First-principles data

r2SCAN gives PdBi (P63/mmc) (remark: not checked against measurements) a combined area of the spin-up and spin-down Fermi surfaces of 29.2 Å⁻², a vF (Fermi-surface average) of 10.6 ×10⁵ m/s and a N(EF) of 0.412 states/(eV atom).

r2SCAN+SOC gives CuBe2 (Fd-3m) (remark: not checked against measurements) a combined area of the spin-up and spin-down Fermi surfaces of 22.9 Å⁻², a vF (Fermi-surface average) of 9.40 ×10⁵ m/s and a N(EF) of 0.140 states/(eV atom).

r2SCAN gives Ti2AlC MAX phase (P6_3/mmc) (remark: not checked against measurements) a combined area of the spin-up and spin-down Fermi surfaces of 18.5 Å⁻², a vF (Fermi-surface average) of 5.31 ×10⁵ m/s and a N(EF) of 0.305 states/(eV atom).

LAK predicts that CaAg2Ge2 (I4/mmm) (remark: not checked against measurements) has a combined area of the spin-up and spin-down Fermi surfaces of 19.3 Å⁻², a vF (Fermi-surface average) of 9.29 ×10⁵ m/s and a N(EF) of 0.268 states/(eV atom).

r2SCAN+SOC gives VRh3 (Pm-3m) (remark: not checked against measurements) a combined area of the spin-up and spin-down Fermi surfaces of 32.7 Å⁻², a vF (Fermi-surface average) of 6.00 ×10⁵ m/s and a N(EF) of 0.516 states/(eV atom).

RPBE predicts that Pd2In3 (P-3m1) (remark: not checked against measurements) has a combined area of the spin-up and spin-down Fermi surfaces of 19.8 Å⁻², a vF (Fermi-surface average) of 8.88 ×10⁵ m/s and a N(EF) of 0.316 states/(eV atom).

PBEsol gives rock salt SnP (remark: not checked against measurements) a combined area of the spin-up and spin-down Fermi surfaces of 34.3 Å⁻², a vF (Fermi-surface average) of 14.4 ×10⁵ m/s and a N(EF) of 0.312 states/(eV atom).

r2SCAN gives Pd2B (Pnnm) (remark: not checked against measurements) a combined area of the spin-up and spin-down Fermi surfaces of 25.6 Å⁻², a vF (Fermi-surface average) of 8.30 ×10⁵ m/s and a N(EF) of 0.264 states/(eV atom).

TASK predicts that CrB-type TaB (remark: not checked against measurements) has a combined area of the spin-up and spin-down Fermi surfaces of 20.8 Å⁻², a vF (Fermi-surface average) of 8.28 ×10⁵ m/s and a N(EF) of 0.186 states/(eV atom).

RPBE predicts that Li2RhGa (F-43m) (remark: not checked against measurements) has a combined area of the spin-up and spin-down Fermi surfaces of 30.6 Å⁻², a vF (Fermi-surface average) of 7.95 ×10⁵ m/s and a N(EF) of 0.342 states/(eV atom).

r2SCAN predicts that Au2Be (I4/mmm) (remark: not checked against measurements) has a combined area of the spin-up and spin-down Fermi surfaces of 35.3 Å⁻², a vF (Fermi-surface average) of 13.3 ×10⁵ m/s and a N(EF) of 0.243 states/(eV atom).

RPBE gives β-ZrSi (Cmcm) (remark: not checked against measurements) a combined area of the spin-up and spin-down Fermi surfaces of 12.8 Å⁻², a vF (Fermi-surface average) of 5.96 ×10⁵ m/s and a N(EF) of 0.259 states/(eV atom).